formula  case  method  remark  result
α-cristobalite SiO2(101) with 4.9 single silanols per nm²  band of the Hf-O stretch of OH bonded to Hf (mixed with the bend of OH bonded to Hf; one mode per cell) at the reacting site before the step O-HfCl(OH)2* + H2O → O-Hf(OH)3* + HCl (earlier: HfCl4 binds at O-H and loses Cl as HCl, then H2O replaces the grafted group's Cl with OH, releasing HCl (twice)), 1.6 nm² cell  PBEsol  such values missed their lab check in r2SCAN+rVV10  harmonic wavenumber 628 cm^-1
bare Mo(110)  band of the in-plane vibration of H bonded to three Mo (mixed with the bend of CH bonded to two C and Mo; the higher in wavenumber of 2 such; one mode per cell) at the reacting site after the step C5H5* → C5H4* + H* (earlier: Cp is adsorbed alone), 1.1 nm² cell  r2SCAN+rVV10  such values missed their lab check in r2SCAN+rVV10; the product may have lower forms  harmonic wavenumber 853 cm^-1; harmonic wavenumber with deuterium substituted for hydrogen 606 cm^-1
Ru(0001) with 0.25 ML of O in hcp hollows, (2×2)  band of the skeletal bend at N bonded to two C and two Ru (mixed with the antisymmetric Ru-N stretch of N bonded to two C and two Ru; the lower in wavenumber of 2 such; one mode per cell) at the reacting site after the step SiMe3(NMe2) → SiMe3* + NMe2*, 1.0 nm² supercell  r2SCAN+rVV10  such values missed their lab check in r2SCAN+rVV10; the product may have lower forms  harmonic wavenumber 436 cm^-1; harmonic wavenumber with deuterium substituted for hydrogen 392 cm^-1
(0001)-oriented β-Si3N4 with 6.0 OH and 6.0 NH surface species per nm²  band of the N-H stretch of hydrogen-bonded NH bonded to two Si (one mode per cell) at the reacting site before the step O-H* + SiMe3(NMe2) → O-SiMe3* + HNMe2, 1.5 nm² supercell  r2SCAN+rVV10  such values missed their lab check in r2SCAN+rVV10  harmonic wavenumber 3406 cm^-1; harmonic wavenumber with deuterium substituted for hydrogen 2488 cm^-1
otherwise H-covered Si(110)  band of the antisymmetric deformation of CH3 bonded to Si (2 modes per cell) at the reacting site after the step SiH3CH3(g) → SiH2CH3* + H* (at two bonded surface atoms (bare Ge and bare Ge)), 1.3 nm² cell  PBEsol  the product may have lower forms  mean harmonic wavenumber weighted by IR intensity 1375 cm^-1
bare m-HfO2(-111)  band of the antisymmetric Si-C stretch of CH3 bonded to Si (mixed with the rock of CH3 bonded to Si; 2 modes per cell) at the reacting site after the step SiMe3(NMe2) → SiMe3* + NMe2*, 1.3 nm² supercell  PBEsol  such values missed their lab check in r2SCAN+rVV10; the product may have lower forms  mean harmonic wavenumber weighted by IR intensity 658 cm^-1
hexagonal gallium nitride  B_Ga–V_N center, charge +1, C3v symmetry, local vibrational mode: the 3rd highest of 5, mostly of atoms other than the defect's B, 2-fold degenerate, in a phonon gap  PBEsol at r2SCAN's lattice  its lab check passed, but had no case like this  harmonic wavenumber 468 cm^-1